First-principles data

- bare bixbyite In2O3(111), recoil ejection of In from the surface, 17.47 eV recoil of an In lying 0.87 Å below the topmost atom (5 In-O bonds to the surface) at 25° to the outward normal, random open azimuth, 1.78 nm² supercell, 0 K, one trajectory: r²SCAN molecular dynamics magnetic moment within the In's atomic spheres (at 88.96 fs) 0.01 μB, magnetic moment within the In's atomic spheres (at 108.15 fs) 0.01 μB, magnetic moment within the In's atomic spheres (at 125.82 fs) 0.01 μB, magnetic moment within the In's atomic spheres (at 146.82 fs) 0.01 μB, magnetic moment within the In's atomic spheres (at 170.82 fs) 0.04 μB